{"compound": "Rb₂GeClBr₅", "space_group": "I4mm, No. 107", "system": "on the lattice of Cs2GeClBr5", "method": "r²SCAN", "remark": "doubtful", "directionally averaged hole effective mass (harmonic mean) [m_e]": 1.325}
{"compound": "CdPt₅Pd₂", "space_group": "I4/mmm, No. 139", "system": "+5.4% shear strain between [001] and [100]", "method": "GGA-PBEsol", "electronic density of states near the Fermi level (within about 0.2 eV) [states/eV per atom]": 1.140, "τ [GPa]": 4.898}
{"compound": "Ti₆O", "space_group": "P-31m, No. 162", "system": "-1.2% biaxial strain in the (11-20) plane", "method": "HSE", "electronic density of states near the Fermi level (within about 0.2 eV) [states/eV per atom]": 0.443, "strain energy per atom [meV atom⁻¹]": 4.009, "average in-plane stress (σxx + σyy)/2 (tensile > 0) [GPa]": -3.617}
{"compound": "SrPdGa", "space_group": "P-62m, No. 189", "method": "GGA-PBEsol", "stiffness matrix element C33 [GPa]": 103.2, "stiffness matrix element C44 [GPa]": 35.03, "Poisson's ratio (Hill)": 0.342, "aggregate compressional wave velocity VP [km/s]": 3.709, "aggregate shear-wave velocity VS [km/s]": 1.819, "Debye temperature from elastic constants [K]": 218.7}
{"compound": "NiAu₂CuSn₄", "space_group": "C2/m, No. 12", "method": "AM05", "remark": "doubtful: it includes the strain energy of another functional's geometry", "ΔEf [eV per atom]": -0.22}
{"compound": "InB₇P₆As₂", "space_group": "P3m1, No. 156", "method": "MACE-MPA-0 (machine-learned potential)", "compression modulus [GPa]": 76}
{"compound": "InSb₃Al₄N₈", "space_group": "R3m, No. 160", "method": "PET-OMat-S (machine-learned potential)", "atomic volume [Å³/atom]": 14.7}
{"compound": "Li₃YAs₂", "space_group": "P-3m1, No. 164", "method": "HSE", "compression modulus [GPa]": 59}